When CuNiSn8 (space group C222, No. 21) is calculated with r2SCAN, the energy of formation is 0.1 eV per atom.

We ran LDA on AgCdIn (space group Fmmm) and found that its energy of formation is 0.0 eV per atom.

When Ag3AuAs4O12 (space group C2, No. 5) is calculated with PBE+D4 (remark: doubtful: it includes the strain energy of another functional's geometry), the energy of formation is -0.6 eV per atom.

We ran PBE on Ni4Mn3Al (space group Im-3m) (remark: doubtful: it includes the strain energy of another functional's geometry) and found that its energy of formation is -0.2 eV per atom.